Simulation summary

- Pt2Ga3 (P6_3/mmc), (0001) slab: PBEsol surface energy 1.01 J/m2
- WMoSe4 (P-6m2), (10-13) slab: r2SCAN+rVV10 (remark: may be polar) surface energy 1.20 J/m2
- AgGe2Br5 (C2/m), (1 0 0) slab: r2SCAN+rVV10 surface energy 0.12 J/m2
- Li3MgGeP3 (C2221), (110) surface: r²SCAN surface energy 0.61 J/m2
- Zn4BiSb7 (P2_1), (0 1 0) slab: r2SCAN+rVV10 surface energy 0.39 J/m2
- Mg3Nb2O8 (C2/m), (1 1 1) slab: r²SCAN surface energy 1.04 J/m2
- Sn5PoTe4 (I4/m), (3 1 0) slab: r2SCAN+rVV10 surface energy 0.30 J/m2
- garnet-type Li3Lu3Te2O12, (1 1 0) slab: r²SCAN surface energy 1.32 J/m2
- SbOCl2 (Fddd), (130) surface: r2SCAN+rVV10 surface energy 0.21 J/m2
- Li16Cu3Ag4AuSb8 (P-4m2), (1 1 1) slab: r2SCAN+rVV10 surface energy 0.66 J/m2
- LiY6Al3Se14 (P3), (20-21) slab: r2SCAN+rVV10 surface energy 0.77 J/m2
- SrPd2Ge (R-3m), (10-14) surface: r²SCAN surface energy 0.86 J/m2
- (C2H6)(CH4)(HCl)2(PBrF2) (P1), (1 -1 0) slab: r2SCAN+rVV10 (remark: perhaps lowered by a distortion) surface energy 0.09 J/m2
- CoRu2B (Pnma), (0 0 1) slab: r²SCAN surface energy 2.70 J/m2
- ZnGe4Te5 (P3m1), (01-14) slab: r2SCAN+rVV10 surface energy 0.40 J/m2
- NaCu2Ga8 (I4/mmm), (105) surface: r²SCAN surface energy 0.85 J/m2
- Ca3Mg6Si5 (P63/m), (10-11) surface: r²SCAN surface energy 0.99 J/m2
- Nb2ReB2 (P4/mbm), (1 1 0) slab: PBEsol surface energy 3.58 J/m2
- Ca2SnGeO6 (R3), (10-17) slab: r²SCAN surface energy 1.09 J/m2
- PdBe5 (F-43m), (1 1 1) slab: r²SCAN surface energy 2.26 J/m2
- Re3OsN (P6_3mc), (0001) slab: PBEsol surface energy 1.66 J/m2
- Hf2ZrN4 (Cmcm), (0 2 3) slab: r²SCAN surface energy 1.73 J/m2
- Zr5N4 (Cmmm), (100) surface: r²SCAN surface energy 1.56 J/m2
- RbKNi4Co2O12 (C2/m), (0 0 1) slab, nonmagnetic calculation: r2SCAN+U (remark: may be polar) surface energy 1.06 J/m2